Relaxed structures from a DFT study of Pd on Ga's site in GaN (P63mc)

They can include metastable forms, forms that only their symmetry keeps from distorting, and reference structures, such as a clean host or a free molecule. Many lattices were held, and may come from another functional. Learned potentials proposed many of the starting structures, and made any amorphous part.

A supercell with the defect (77 Ga, 78 N and 1 Pd atoms, charge -1, net moment 2 μB), relaxed in HSE06:
156
Lattice="11.1438 -2.7574 5.1846 -1.592 -8.2721 10.3692 6.3679 -5.5148 -10.3692" pbc="T T T"
N 7.966 -6.451 -8.408
Ga 6.366 -7.348 -7.778
N 6.365 -7.35 -5.823
N 9.548 -7.358 -5.82
N 12.718 -7.349 -5.823
N 4.765 -4.603 -5.81
Ga 6.372 -9.187 -5.188
Ga 4.773 -6.436 -5.18
Ga 7.958 -6.437 -5.181
Ga 11.137 -6.435 -5.186
N 6.379 -9.184 -3.245
N 9.552 -9.193 -3.228
N 12.735 -9.191 -3.233
N 15.918 -9.194 -3.231
N 4.774 -6.441 -3.226
N 7.961 -6.434 -3.228
N 11.14 -6.435 -3.231
N 3.183 -3.683 -3.229
N 6.367 -3.678 -3.237
Ga 4.769 -10.077 -2.591
Ga 7.954 -10.115 -2.591
Ga 11.145 -10.111 -2.593
Ga 14.329 -10.108 -2.598
Ga 6.37 -7.355 -2.585
Ga 9.55 -7.355 -2.591
Ga 12.737 -7.351 -2.596
Ga 15.923 -7.351 -2.594
Ga 4.778 -4.6 -2.594
Ga 7.959 -4.594 -2.597
N 6.554 -13.023 -0.695
N 4.74 -9.849 -0.705
N 7.954 -10.117 -0.637
N 11.145 -10.108 -0.639
N 14.326 -10.107 -0.644
N 9.555 -7.354 -0.637
N 12.735 -7.352 -0.64
N 3.15 -7.299 -0.636
N 6.393 -7.319 -0.636
N 4.79 -4.605 -0.64
N 7.97 -4.584 -0.643
N 11.145 -4.599 -0.646
N 3.214 -1.89 -0.636
Ga 7.974 -11.972 -0.003
Pd 4.831 -11.907 -0.044
Ga 11.159 -11.948 0.002
Ga 14.329 -11.944 -0.008
Ga 6.36 -9.168 -0.003
Ga 9.544 -9.197 -0.002
Ga 12.735 -9.189 -0.002
Ga 4.776 -6.442 -0.006
Ga 7.971 -6.418 0.002
Ga 11.145 -6.435 -0.001
Ga 14.327 -6.436 0.002
Ga 3.197 -3.702 0
Ga 6.374 -3.677 -0.002
Ga 1.613 -0.964 0.005
N 14.311 -11.937 1.931
N 9.556 -3.682 1.941
N 9.552 -14.709 1.952
N 7.964 -11.954 1.956
N 11.143 -11.946 1.955
N 3.174 -9.179 1.96
N 6.367 -9.186 1.957
N 9.546 -9.194 1.953
N 12.729 -9.188 1.951
N 1.583 -6.429 1.958
N 4.776 -6.435 1.954
N 7.962 -6.43 1.956
N 11.141 -6.438 1.952
N 3.188 -3.686 1.956
N 6.372 -3.676 1.955
N 4.781 -11.948 2.091
Ga 6.368 -12.877 2.593
Ga 9.552 -12.87 2.59
Ga 12.738 -12.865 2.591
Ga 4.769 -10.107 2.593
Ga 7.951 -10.117 2.586
Ga 11.14 -10.109 2.591
Ga 14.32 -10.109 2.601
Ga 6.369 -7.353 2.591
Ga 9.55 -7.355 2.591
Ga 12.733 -7.352 2.594
Ga 3.181 -7.348 2.592
Ga 1.591 -4.592 2.592
Ga 4.782 -4.598 2.593
Ga 7.967 -4.592 2.597
Ga 11.145 -4.596 2.591
Ga 3.188 -1.845 2.593
Ga 6.372 -1.834 2.594
N 14.216 -15.691 4.5
N 9.548 -12.868 4.547
N 12.725 -12.857 4.544
N 1.594 -10.113 4.544
N 7.954 -10.112 4.546
N 11.132 -10.107 4.546
N 6.365 -7.356 4.547
N 9.547 -7.358 4.546
N 3.184 -7.35 4.546
N 12.726 -7.342 4.547
N 1.594 -4.594 4.542
N 4.777 -4.596 4.547
N 7.953 -4.612 4.548
N 11.143 -4.606 4.543
N 6.377 -12.876 4.562
N 4.771 -10.099 4.562
Ga 12.739 -14.701 5.181
Ga 4.774 -11.95 5.167
Ga 7.957 -11.95 5.186
Ga 11.138 -11.948 5.182
Ga 14.302 -11.906 5.188
Ga 3.181 -9.188 5.189
Ga 6.363 -9.193 5.186
Ga 9.542 -9.194 5.183
Ga 12.714 -9.172 5.188
Ga 1.594 -6.431 5.182
Ga 4.776 -6.434 5.183
Ga 7.955 -6.439 5.183
Ga 11.135 -6.431 5.184
Ga 3.185 -3.679 5.186
Ga 6.373 -3.673 5.179
Ga 9.556 -3.674 5.182
N 12.732 -14.705 7.139
N 7.961 -11.945 7.141
N 11.141 -11.947 7.138
N 3.18 -9.191 7.143
N 6.369 -9.192 7.141
N 9.55 -9.191 7.137
N 1.602 -6.431 7.126
N 4.778 -6.434 7.136
N 7.96 -6.436 7.138
N 11.141 -6.434 7.139
Ga 9.551 -12.869 7.773
Ga 12.738 -12.869 7.774
Ga 1.59 -10.117 7.785
Ga 4.774 -10.113 7.773
Ga 7.961 -10.108 7.78
Ga 11.14 -10.11 7.779
Ga 0.02 -7.375 7.781
Ga 3.185 -7.352 7.783
Ga 6.368 -7.353 7.774
Ga 9.552 -7.353 7.778
N 4.785 -10.114 9.727
N 7.969 -10.104 9.733
N 11.144 -10.111 9.732
N 3.224 -7.356 9.732
N 6.378 -7.352 9.722
N 9.557 -7.351 9.73
Ga 11.146 -11.955 10.362
Ga 7.967 -11.945 10.365
Ga 3.186 -9.197 10.363
Ga 6.37 -9.188 10.364
Ga 9.558 -9.187 10.384
N 11.145 -11.969 12.303
N 6.363 -9.184 12.31
N 9.561 -9.184 12.339
Ga 7.956 -10.111 12.959
